[r2SCAN + SOC] Ca2AsP in P-6m2: SOC-corrected r2SCAN band gap = 0.35 eV
[r2SCAN + SOC] SrLuCuSeS2 in Cmcm: SOC-corrected r2SCAN band gap = 1.47 eV